First-principles data

[DFT (PBE)] L10 FeNi in P4/mmm, under uniaxial strain of -3% in the [110] direction: calculated E_gap = 0.0 eV